RuCuAl2 [Cmme], (110) surface, 8.6 Å film
functional: r2SCAN
remark: doubtful: it includes the strain energy of another functional's geometry
surface energy: 1.80 J/m2

NiCuSe2S2(1 1 0) slab [P2/m], film thickness 11.6 Å
functional: PET-OMat-S (machine-learned potential)
surface energy: 0.17 J/m2

VMnSi4 (vanadium manganese silicide) [C2/m], (1 0 0)-oriented surface, film thickness 3.8 Å
functional: PBEsol
surface energy: 2.34 J/m2

intermetallic Mo2Co2Ni(1 1 0) slab [I4/mmm], film thickness 5.5 Å
functional: PET-OMat-S (machine-learned potential)
surface energy: 2.62 J/m2